First-principles data

At the r²SCAN-D4//ωB97X-D3(BJ) level, the WF + H⁻ channel of DEA to gaseous WHF (remark: not checked against measurements) shows a thermodynamic energy threshold E_thr at 0 K of 2.37 eV.

According to r2SCAN, atomic Si adsorbed on the Pd/Si-terminated (10-10) facet of Pd2Si (structure type Fe2P) (bulk-terminated, minimum-surface-energy termination) (remark: not checked against measurements; the crystal distorts easily, so it may depend on the cell) has an effective formation energy (stoichiometric bulk reference, 300 °C) of 0.65 eV.